We ran vdW-DF-cx on Cs2LiAgBrCl3 (Pmm2) (remark: doubtful: it includes the strain energy of another functional's geometry) and found that its mixing energy relative to Cs2LiAgBr4 and Cs2LiAgCl4 in the P4mm structure is 7.406 meV per atom.
When Cs2LiAgBr2Cl2 (Pmm2) is calculated with HSE (remark: doubtful: the cell and its end members may not have kept one structure), the mixing energy relative to Cs2LiAgBr4 and Cs2LiAgCl4 in the P4mm structure is 10.13 meV per atom.
We ran HSE on Cs2LiAgBr3Cl (P4mm) (remark: doubtful: the cell and its end members may not have kept one structure) and found that its mixing energy relative to Cs2LiAgBr4 and Cs2LiAgCl4 in the P4mm structure is -0.198 meV per atom.